Calculated properties

DFT-PBE predicts that a neutral Al-on-Sb antisite (next to 3 Al and 1 Ga) in Ga2Al3As3Sb2 in P1 (30-atom cell) (remark: doubtful) has a net spin moment of the cell of 0.165 μB and a largest spin moment on one atom of 0.011 μB.